DFT results

HSE06 on r2SCAN geometries predicts that a Zn atom (bonded to 4 O at 1.91 to 2.11 Å) in amorphous InGaZnO4 quenched at 270 K/ps (undefected host, quenched structure no. 4) (remark: such values missed their lab check; a learned potential made the glass) has a ⁶⁷Zn NQCC (C_Q) of -26.8 MHz.